First-principles data

rev-vdW-DF2 predicts that ordered SnS0.5Se0.5 (No. 38) has a lattice constant a of 4.195 Å, a lattice constant b of 4.185 Å, a lattice constant c of 11.61 Å, a density of 5.678 g/cm³ and a mean distance to the nearest neighbour of 2.670 Å.